When rhombohedral Tl2GeTeO6 (R3) is calculated with HSE06, the formation energy is -1.18 eV/atom.
When orthorhombic silver thioarsenate (Ag3AsS4) (Pmn2_1) is calculated with r²SCAN+rVV10, the formation energy is -0.14 eV/atom.
When orthorhombic La2Rh5B4 (Fmmm) is calculated with r2SCAN, the formation energy is -0.76 eV/atom.
We ran r2SCAN on CaAl2N2 (P63/mmc) and found that its formation energy is -1.15 eV/atom.
When hexagonal CaCuSb (P6_3/mmc) is calculated with r2SCAN, the formation energy is -0.79 eV/atom.
When orthorhombic Ba2Cu3Ag (Pmm2) is calculated with r2SCAN, the formation energy is -0.06 eV/atom.
When monoclinic PtHf2N2I4 (C2/m) is calculated with r²SCAN+D4, the formation energy is -1.17 eV/atom.
We ran PBE on hexagonal Zr2BTe (P6_3/mmc) and found that its formation energy is -0.84 eV/atom.